With rev-vdW-DF2, we obtain for Rh(CH2CHCH2)3 adsorbed on the Rh(211) surface (remark: some starts fell apart, so it may be short-lived) a shortest rhodium-rhodium bond from adsorbate to surface of 2.63 Å, a minimum adsorbate–surface C–Rh distance of 2.07 Å, a minimum adsorbate–surface H–Rh distance of 1.93 Å, a maximum Rh–C bond distance in the adsorbate of 2.23 Å, a maximum C-C bond length within the adsorbate of 1.49 Å and a d(C–H) in the adsorbate of 1.14 Å.